First-principles data

[r2SCAN+rVV10] Cu(O2)F (space group C2221): intraband plasma frequency = 1.12 eV, r.m.s. Fermi speed = 2.03 ×10⁵ m/s, ρ·λ = 83.2 ×10⁻¹⁶ Ω m², minimum plasma frequency = 1.01 eV, maximum Drude plasma frequency = 1.21 eV, resistivity × MFP along the best axis = 64.5 ×10⁻¹⁶ Ω m²